First-principles data

According to r²SCAN+D3(BJ)-ATM, triclinic TaNb4VC3 (space group P1, #1) has an electronic density of states near the Fermi level (within about 0.4 eV) of 0.406 states/eV per atom.
According to r²SCAN+SOC, a lead-for-tin substitution (Pb_Sn) in tetragonal La2YSn (space group P4/mmm, #123) (12.5% Pb substitution) has an electronic density of states near the Fermi level (within about 0.4 eV) of 1.161 states/eV per atom.
According to HSE, a neutral phosphorus self-interstitial (P_i) in trigonal LaRh2P2 (space group P3221, #154) (30-atom host supercell) has an electronic density of states near the Fermi level (within about 0.4 eV) of 0.344 states/eV per atom.
According to WC, monoclinic Rh4Co (space group C2/m, #12) has an electronic density of states near the Fermi level (within about 0.4 eV) of 1.337 states/eV per atom, a spin polarization near EF of -6.39 % and a highest spin magnetic moment among all atomic sites of 1.686 Bohr magnetons.
At the GGA-PBEsol level, orthorhombic Sn4Sb3Te (space group Cmmm, #65) shows an electronic density of states near the Fermi level (within about 0.4 eV) of 0.479 states/eV per atom.
According to mTASK, a lead-for-aluminum substitution (Pb_Al) in tetragonal FeAlSi (space group I4mm, #107) (1 in every 9 substituted) has an electronic density of states near the Fermi level (within about 0.4 eV) of 0.151 states/eV per atom, a spin polarization near EF of 83.32 %, a net μ_spin per cell of 10 Bohr magnetons and a highest spin magnetic moment among all atomic sites of 1.713 Bohr magnetons.
According to GGA-PBEsol, a neutral aluminum monovacancy (V_Al) (site 3 of 3) in tetragonal MgY2Pd3Al4 (space group P-4m2, #115) (30-atom host supercell) has an electronic density of states near the Fermi level (within about 0.4 eV) of 0.595 states/eV per atom.
According to GGA-PBEsol, a neutral copper monovacancy (V_Cu) (9-fold site) in monoclinic La3Cu4Zn7 (space group C2/m, #12) (28-atom host supercell) (remark: doubtful: it relaxed to a cell whose proportions differ from the given one's by over 8%) has an electronic density of states near the Fermi level (within about 0.4 eV) of 0.592 states/eV per atom.
According to optB86b-vdW, a zirconium-for-hafnium substitution (Zr_Hf) in rhombohedral Hf2V3Rh (space group R-3m, #166) (1 in every 8 substituted) (remark: doubtful: the average over energy may be far from the value at the Fermi level itself, and can even change the other way) has an electronic density of states near the Fermi level (within about 0.4 eV) of 0.964 states/eV per atom.
At the r²SCAN level, tetragonal Ru5Sn7 (space group I4mm, #107) (remark: doubtful: the average over energy may be far from the value at the Fermi level itself, and can even change the other way) shows an electronic density of states near the Fermi level (within about 0.4 eV) of 0.662 states/eV per atom.
According to GGA-PBEsol, a cadmium-for-zinc substitution (Cd_Zn) in trigonal BaLaZn2Si2 (space group P-3m1, #164) (1 in every 8 substituted) has an electronic density of states near the Fermi level (within about 0.4 eV) of 0.532 states/eV per atom.
According to rev-vdW-DF2, a calcium-for-magnesium substitution (Ca_Mg) in tetragonal MgNiAu6 (space group P4/mmm, #123) (1 in every 4 substituted) has an electronic density of states near the Fermi level (within about 0.4 eV) of 0.515 states/eV per atom.
At the rSCAN level, Ru11Rh3 (space group P3m1) shows an electronic density of states near the Fermi level (within about 0.4 eV) of 0.927 states/eV per atom.
At the vdW-DF-cx level, a strontium-for-molybdenum substitution (Sr_Mo) (site 1 of 2) in hexagonal molybdenum mononitride (space group P63/mmc, #194) (1 in every 16 substituted) shows an electronic density of states near the Fermi level (within about 0.4 eV) of 0.400 states/eV per atom.
According to HSE, an arsenic-for-silicon substitution (As_Si) (site 7 of 11) in monoclinic Si11C3 (space group Cm, #8) (1 in every 33 substituted) has an electronic density of states near the Fermi level (within about 0.4 eV) of 0.102 states/eV per atom.
At the r²SCAN+SOC level, a scandium-for-tantalum substitution (Sc_Ta) (3-fold site) in Ta3AlC2 MAX phase (1 in every 24 substituted) shows an electronic density of states near the Fermi level (within about 0.4 eV) of 0.243 states/eV per atom.